Simulation summary

r²SCAN gives CaBe4O5 (Cmc21) a theoretical density of 3.06 g/cm^3, a decomposition energy ΔEd (compound minus competing phases) of 133 meV per atom and an E_coh of 6.04 eV/atom.
r²SCAN predicts that K₂PtS (Cmcm) has a theoretical density of 5.15 g/cm^3, a decomposition energy ΔEd (compound minus competing phases) of 84 meV per atom and an E_coh of 3.45 eV/atom.
r2SCAN+rVV10 predicts that MgO₂ (magnesium dioxide) (Imm2) (spin-unpolarized) has a theoretical density of 3.04 g/cm^3 and an E_coh of 4.24 eV/atom. In the lab, MgO2 (Pa-3) shows a density of 3.3 g/cm³ and a cohesive energy of 303.6 kcal/mol (single crystal, atomization enthalpy at 298.15 K).
PBE predicts that HfWSiO₇ (P6₃mc) has a theoretical density of 4.21 g/cm^3, a decomposition energy ΔEd (compound minus competing phases) of 16 meV per atom and an E_coh of 6.86 eV/atom.
r2SCAN+U gives Cs₂CoO₃ (C2/m) a theoretical density of 4.70 g/cm^3 and a decomposition energy ΔEd (compound minus competing phases) of 33 meV per atom.
r2SCAN+rVV10 gives RbAuCl₃ (C2/m) a theoretical density of 4.59 g/cm^3, a decomposition energy ΔEd (compound minus competing phases) of -1 meV per atom and an E_coh of 2.97 eV/atom.
r2SCAN+rVV10 predicts that BeHPO₄·6H₂O (P1) has a theoretical density of 1.81 g/cm^3 and an E_coh of 4.06 eV/atom.
PBE gives Mg2In5Ga (P4/mmm) a theoretical density of 5.84 g/cm^3, a decomposition energy ΔEd (compound minus competing phases) of 8 meV per atom, an E_coh of 2.20 eV/atom and a density of states at the Fermi level of 0.42 per eV per atom.
r²SCAN predicts that K2PtAs2 (Cmcm) has a theoretical density of 4.99 g/cm^3 and an E_coh of 3.25 eV/atom.
r²SCAN predicts that Fe₈Pt (R-3) has a theoretical density of 9.71 g/cm^3, a decomposition energy ΔEd (compound minus competing phases) of -12 meV per atom, an E_coh of 4.90 eV/atom and a density of states at the Fermi level of 0.49 per eV per atom.
r²SCAN gives RbZn₄TlSb₄ (I4) a theoretical density of 6.43 g/cm^3, a decomposition energy ΔEd (compound minus competing phases) of 36 meV per atom, an E_coh of 2.06 eV/atom and a density of states at the Fermi level of 0.50 per eV per atom.
r2SCAN+rVV10 gives spinel trinickel tetraselenide a theoretical density of 6.74 g/cm^3, a decomposition energy ΔEd (compound minus competing phases) of -30 meV per atom, an E_coh of 4.03 eV/atom and a density of states at the Fermi level of 0.50 per eV per atom. When it is measured, the density is 6.65 g/cm³ (trüstedtite).
r²SCAN gives TlCr₅S₈ (C2/m) a theoretical density of 4.61 g/cm^3, a decomposition energy ΔEd (compound minus competing phases) of -7 meV per atom and an E_coh of 4.10 eV/atom.
optB86b-vdW gives Si₄HBr (P3m1) a theoretical density of 2.53 g/cm^3 and a decomposition energy ΔEd (compound minus competing phases) of 43 meV per atom.
PBE gives GdPdGa (Pnma) a theoretical density of 9.07 g/cm^3, a decomposition energy ΔEd (compound minus competing phases) of -61 meV per atom, an E_coh of 4.21 eV/atom and a density of states at the Fermi level of 0.66 per eV per atom.
r²SCAN predicts that Th₂Rh₉B₆ (P6/mmm) has a theoretical density of 10.31 g/cm^3, a decomposition energy ΔEd (compound minus competing phases) of -1 meV per atom, an E_coh of 6.48 eV/atom and a density of states at the Fermi level of 0.23 per eV per atom.
r²SCAN gives KLaMgMoO₆ (F-43m) a theoretical density of 5.35 g/cm^3 and an E_coh of 5.66 eV/atom.
r2SCAN+rVV10 predicts that Ac₃SbSe₂ (P6₃/mmc) has a theoretical density of 7.87 g/cm^3, a decomposition energy ΔEd (compound minus competing phases) of 21 meV per atom, an E_coh of 5.22 eV/atom and a density of states at the Fermi level of 0.30 per eV per atom.
r2SCAN+rVV10 gives CaHgI₃ (P-31m) a theoretical density of 5.18 g/cm^3, a decomposition energy ΔEd (compound minus competing phases) of 107 meV per atom and an E_coh of 2.58 eV/atom.
PBE gives Ce₃HgN (Pm-3m) a theoretical density of 8.91 g/cm^3, a decomposition energy ΔEd (compound minus competing phases) of -25 meV per atom, an E_coh of 4.45 eV/atom and a density of states at the Fermi level of 1.65 per eV per atom.
r2SCAN+rVV10 gives FrSbS₂ (P2₁/c) a theoretical density of 4.58 g/cm^3 and a decomposition energy ΔEd (compound minus competing phases) of 31 meV per atom.
r2SCAN+rVV10 gives CuGa (R-3m) a theoretical density of 7.65 g/cm^3, an E_coh of 3.59 eV/atom and a density of states at the Fermi level of 0.295 per eV per atom.
r2SCAN+U gives Ba₂YNiO₆ (Fm-3m) a theoretical density of 6.25 g/cm^3, a decomposition energy ΔEd (compound minus competing phases) of 109 meV per atom and a density of states at the Fermi level of 0.46 per eV per atom.
r2SCAN+rVV10 gives CmBr₃ (Cmcm) a theoretical density of 6.92 g/cm^3, a decomposition energy ΔEd (compound minus competing phases) of -237 meV per atom and an E_coh of 4.20 eV/atom.
r²SCAN predicts that LaPtAs (P-6m2) has a theoretical density of 10.02 g/cm^3, an E_coh of 5.63 eV/atom and a density of states at the Fermi level of 0.34 per eV per atom.
r²SCAN predicts that MgMn₃As₂ (P-4m2) has a theoretical density of 5.56 g/cm^3, a decomposition energy ΔEd (compound minus competing phases) of 149 meV per atom, an E_coh of 3.17 eV/atom and a density of states at the Fermi level of 0.41 per eV per atom.
r²SCAN predicts that Ti2MnFeCo4 (P4/mmm) has a theoretical density of 7.40 g/cm^3, a decomposition energy ΔEd (compound minus competing phases) of 30 meV per atom, an E_coh of 4.85 eV/atom and a density of states at the Fermi level of 0.35 per eV per atom.
r2SCAN+rVV10 gives Hf₃SbN (Cmcm) a theoretical density of 12.88 g/cm^3, an E_coh of 6.64 eV/atom and a density of states at the Fermi level of 0.28 per eV per atom.
PBE gives sulvanite-type Cu₃NbTe₄ a theoretical density of 6.09 g/cm^3, a decomposition energy ΔEd (compound minus competing phases) of -86 meV per atom and an E_coh of 3.69 eV/atom.
PBE gives Fe₂NiSi₆ (Cmmm) a theoretical density of 4.90 g/cm^3, a decomposition energy ΔEd (compound minus competing phases) of 104 meV per atom, an E_coh of 4.97 eV/atom and a density of states at the Fermi level of 0.41 per eV per atom.
r2SCAN+rVV10 gives AgPbUCl6 (P-3) a theoretical density of 5.95 g/cm^3, a decomposition energy ΔEd (compound minus competing phases) of 29 meV per atom and an E_coh of 3.93 eV/atom.
r²SCAN predicts that NaGdRu₄P₄ (P4/mmm) has a theoretical density of 7.46 g/cm^3, a decomposition energy ΔEd (compound minus competing phases) of 2 meV per atom, an E_coh of 5.29 eV/atom and a density of states at the Fermi level of 0.31 per eV per atom.